Computed values

According to HSE06 on r²SCAN geometries, an O atom (bonded to 2 In and 2 Zn; 3.80 Å from the defect) at interstitial H (charge -1; as a hydroxyl; nearest metals Zn at 2.3 Å, Zn at 2.5 Å, Zn at 2.6 Å, In at 2.7 Å and Zn at 3.0 Å) in amorphous InZnO_x (In/Zn = 1/3) (remark: such values missed their lab check; a learned potential made the glass; it may ionize in a larger cell; metals trap two of the electrons, and in HSE06 such forms are almost never as stable as charge +1) has a quadrupole coupling C_Q of ¹⁷O of 3.39 MHz.

At the HSE06 on r²SCAN geometries level, an O atom (bonded to 4 Zn; 3.91 Å from the defect) at interstitial H (charge +1; as a hydroxyl; nearest metals Zn at 2.4 Å, In at 2.6 Å, Ga at 2.6 Å, In at 2.8 Å and In at 2.9 Å) in a-InGaZnO₄ (cooling rate 270 K/ps) (remark: such values missed their lab check; a learned potential made the glass) shows a quadrupole coupling C_Q of ¹⁷O of 2.57 MHz.

According to r2SCAN, an O atom (bonded to 2 In and 2 Ga; 3.12 Å from the defect) at an O vacancy holding one H (charge +1; as H on metal; the missing O was bonded to 2 In and 1 Ga; nearest metals Ga at 1.9 Å, In at 2.0 Å, In at 2.1 Å, Ga at 3.4 Å and In at 3.6 Å) in amorphous In-Ga oxide (In:Ga = 2:1) (remark: such values missed their lab check; a learned potential made the glass) has a quadrupole coupling C_Q of ¹⁷O of 3.05 MHz and a field-gradient asymmetry η of 0.89.

According to r²SCAN with semicore states, an O atom (bonded to 1 In, 1 Ga and 1 Zn at 1.78 to 2.12 Å) in amorphous phase of In-Ga-Zn-O with 1:3:2 cation stoichiometry (defect-free, quenched sample 2) (remark: such values missed their lab check; a learned potential made the glass) has a quadrupole coupling C_Q of ¹⁷O of 4.68 MHz.

According to LAK on r²SCAN geometries, an O atom (bonded to 3 In at 2.02 to 2.06 Å) in am-In₂O₃ (defect-free, quenched sample 2) (remark: such values missed their lab check; a learned potential made the glass) has a quadrupole coupling C_Q of ¹⁷O of 5.07 MHz.

At the r2SCAN level, an O atom (bonded to 1 In, 2 Ga and 1 Zn at 1.85 to 2.24 Å) (the lower in coupling of 2 such) in amorphous phase of In-Ga-Zn-O with 1:2:1 cation stoichiometry (defect-free, quenched sample 1) (remark: such values missed their lab check; a learned potential made the glass) shows a quadrupole coupling C_Q of ¹⁷O of -2.25 MHz and a field-gradient asymmetry η of 0.67.

At the HSE06 on r²SCAN geometries level, an O atom (bonded to 1 In and 3 Zn; 3.21 Å from the defect) at interstitial H (charge -1; as H on metal; nearest metals Zn at 1.7 Å, Zn at 1.8 Å, Zn at 2.4 Å, Zn at 2.6 Å and Zn at 2.6 Å) in amorphous phase of In-Ga-Zn-O with 1:1:4 cation stoichiometry (remark: such values missed their lab check; a learned potential made the glass; usually not the lowest form at this charge) shows a quadrupole coupling C_Q of ¹⁷O of 2.68 MHz.

At the HSE06 on r²SCAN geometries level, an O atom (bonded to 2 In and 2 Zn at 1.94 to 2.30 Å) in amorphous InZnO_x (In/Zn = 5/1) (defect-free, quenched sample 1) (remark: such values missed their lab check; a learned potential made the glass) shows a quadrupole coupling C_Q of ¹⁷O of 1.88 MHz.